Computed values

## silanol-terminated SiO2 (α-cristobalite, (101) face) with 4.9 single ≡Si–OH sites per nm², C atom (in C4H11N2, which has no bond to the surface; bonded to 2 N and C) of reacted N,N'-dimethylacetamidine (turned into C4H11N2 (with H from the slab, with no bond to the surface)), coverage 0.61 per nm²
r²SCAN ΔSCF on r²SCAN+rVV10 geometries results
remark: its lab check passed, but had no case like this; other products may be lower; less sure, as electrons probably drifted into a level that the hole pulls down
C 1s XPS peak position on a binding-energy scale zeroed at the adsorbate-free surface's vacuum level and calibrated with one measured line: 293.81 eV